Simulation summary

HSE06 run on BaSr2CaMg4Co4Sn8 (I4/mmm) finished: density of states within about 0.4 eV of the Fermi level = 0.397 states/eV per atom
MS-B86bl run on Sc3CoCu2Al3 (P-62m, #189) finished: density of states within about 0.2 eV of the Fermi level = 0.882 states/eV per atom
r²SCAN run on Zn2SnPbAs2Sb2 (P1, #1) finished: energy of formation = -0.1 eV/atom
MACE-MPA-0 (machine-learned potential) run on Ta3TiW2C3 (P3m1, #156) (remark: doubtful: the cell is unstable against strain in DFT) finished: bulk modulus = 255 GPa